underdense amorphous InGaZnO$_4$ of density 5.24 g/cm³, O atom (bonded to 2 Ga and 1 Zn; 3.58 Å from the defect) at interstitial H (charge -1; as a hydroxyl; nearest metals Zn at 2.7 Å, In at 2.7 Å, Ga at 3.0 Å, Ga at 3.1 Å and In at 3.2 Å) | DFT-r2SCAN (remark: not checked against measurements; a learned potential made the glass; metals trap two of the electrons, and in HSE06 such forms are almost never as stable as charge +1; includes a lasting rearrangement of the glass; without the cell's charged background, about 0.2 eV higher per unit of positive charge; with the core hole its sign may differ) | O 1s BE shift (initial state only) vs. mean O BE of the defect-free film: -0.06 eV | initial-state O 1s core-level binding energy shift relative to the same atom in the defect-free structure: -0.10 eV